formula & space group & theory & E$_{f}$ [eV per atom] \\
\hline
monoclinic Mg$_{4}$In$_{4}$Al & Cm & r²SCAN & -0.05 \\